We ran RPBE ΔSCF on r²SCAN+rVV10 geometries on a surface Mo atom (bonded to 10 Mo, and to N of the adsorbate; 0.1 Å above the adsorbate-free surface's top heavy atom) beside intact adsorbed pyrrole on pristine molybdenum (110) substrate (coverage 0.89 per nm²) (remark: its lab check passed, but had no case like this) and found that its Mo 3d5/2 BE (vs. E_F, one-point calibration to experiment) is 227.88 eV and its Mo 3d5/2 BE shift from the substrate signal is -0.02 eV.
When the reaction [C5H7O2]* + Ru(cymene)(chd) → [C5H7O2]Ru(cymene)* + chd (Ru(cymene)(chd) = (1,3-cyclohexadiene)(p-cymene)ruthenium) at a full inhibitor layer of acetylacetone (enol) (bound by Hacac + NH2* → C5H7O2* + NH3; 3.4 per nm²), less one molecule per cell, on NH2/NH-terminated amorphous Si3N4 (4.3 NH2/nm², 4.3 NH/nm²) (1.16 nm² cell, gas at 10 Pa) is calculated with transition-state theory on r²SCAN+rVV10 (remark: not checked against measurements; crowded by its periodic images; from a constrained structure, not a true saddle; its edge-sharing tetrahedra may be unusually reactive; one patch of a glass that a learned potential made; the products lie above the transition state; the slab has a lower form; with estimated vibrations), the Arrhenius parameter E_a for the rate constant from the adsorbed state at 250 °C is 2.67 eV, the base-10 logarithm of the Arrhenius A factor for reaction from the adsorbed precursor state in s⁻¹ at 250 °C is 14.2 and the log10(k/s⁻¹) from the adsorbed state at 250 °C is -11.4.
We ran ωB97M-V/SMD//B3LYP-D4 on the first transition state for Sn-O bond cleavage by F⁻ in the SnO2 cluster model Sn(OH)3-OSn(OH)3 in water (4 further explicit waters, etchant at 1 mol/L, a path on which the metal first binds the new group; at this point: Sn-F forms and 2 H transfers) and found that its Sn(central)–O(leaving) Wiberg index is 0.39, its IAO atomic charge at the Sn centre is 1.94 e, its intrinsic atomic orbital (IAO) charge of the departing oxygen is -0.84 e and its bond order (Wiberg) of the nascent Sn–F bond is 0.08.
We ran scalar-relativistic ωB97M-V on a single gas-phase pair of neutral Rb and Sn atoms (lowest electronic state found, head-on collision, by centre-of-mass energy) (remark: not checked against measurements) and found that its internuclear separation at closest approach for E = 1000 eV is 0.687 Å and its internuclear separation at closest approach for E = 3000 eV is 0.4824 Å.
We ran PBE0-D3(BJ) on gaseous TeMe(NiPr2) and found that its distance from the central Te to the ligand C atom is 2.135 Å, its distance from the central Te to the ligand N atom is 2.018 Å, its intrinsic atomic orbital (IAO) charge of the central Te atom is 0.43 e and its atoms-in-molecules (AIM) charge of the central Te atom is 0.67 e.
We ran PBEsol on HSE06 geometries on the Mg_{C} defect in diamond (C) (charge -1, spin 1/2, about C3v symmetry, nucleus: Mg with 12 C at 1.83 to 2.57 Å, part of the defect, 1.88 Å from the atom with the most spin) (remark: not a gapped ground state in this method) and found that its ²⁵Mg quadrupolar coupling constant C_Q is 16.8 MHz and its spin density integrated over the atom's Voronoi cell is 0.067 electrons.
When the gas-phase dissociative ionization e⁻ + SiMe2(NMe2) → SiMe(NMe2) + CH3⁺ + 2 e⁻ is calculated with CCSD(T)//ωB97X-D3(BJ) (remark: not checked against measurements), the thermodynamic threshold energy at 0 K is 11.79 eV.
We ran HSE06 on extra H atom at an interstitial site near the amorphous HfO2/amorphous Al2O3 interface (4.5 Å into the amorphous HfO2 from interface 2, bonded to 1 O at charge +1, bonded to 2 Hf at charge -1) (remark: one site in one model) and found that its total spin magnetic moment (q = -1) is 0.00 μ_B, its H–Hf bond length, the shortest bond of the H atom, in charge state -1 is 1.978 Å and its partial charge of the hydrogen atom from intrinsic atomic orbitals, charge state -1 is -0.31 e.
We ran r²SCAN on an H on metal at interstitial H (charge -1) in a-GaZnO (Ga:Zn = 2:1) (remark: such values missed their lab check, which had only other elements; a learned potential made the glass; most sites include a lasting rearrangement of the glass; most sites probably have a lower form) and found that its ²H nuclear quadrupole coupling constant C_Q (mean absolute value, 6 sites) is 0.067 MHz, its min. absolute ²H QCC (C_Q, 6 sites) is 0.047 MHz, its max abs(C_Q) for ²H over 6 sites is 0.087 MHz and its spread (1 s.d.) in the absolute value of the nuclear quadrupole coupling constant C_Q of ²H among 6 sites is 0.016 MHz.
When an O vacancy near the interface of Al2O3 on GaN(0001) (4.7 Å into the amorphous Al2O3 from interface 2, the N face, (000-1), of GaN against Al2O3, at a site bonded to 3 Al) is calculated with HSE06 (remark: one site in one model; includes a wider rearrangement of the stack; a lower structure may be missing; this method missed its lab check), the ε(+2/+1) − E_VBM, GaN is 2.67 eV, the trap depth below the GaN conduction band edge, +2/+1 transition is 0.55 eV, the thermodynamic transition level ε(+2/+1) relative to the valence band maximum of amorphous Al2O3 is 3.61 eV and the trap depth below the conduction band of amorphous Al2O3, +2/+1 transition is 1.83 eV.
We ran LDA on the perovskite compound CaZrO3 ((001) film at +2% biaxial strain, space group P21/m, pseudocubic axes a ≤ b) (remark: the same calculation in PBEsol on the r2SCAN+rVV10 structure missed its lab check) and found that its electronic dielectric constant along a is 4.71, its relative permittivity at optical frequencies for E ∥ b is 4.65 and its optical-frequency dielectric constant for E ∥ c is 4.69.
When a Si dangling bond (backed by three Si, a centre of the Pb family) near the interface of HfO2/SiO2 on Si(110) (0.7 Å into the Si from interface 1, the upper (110) face of Si against SiO2, total charge 0, reaction: Si• + H2 → Si-H + H) is calculated with HSE06 (remark: one path at one site in one model; an end point may not be fully relaxed; this method missed its lab check), the E_a,fwd is 1.01 eV, the reverse reaction barrier is 0.06 eV and the ΔE_rxn is 0.94 eV.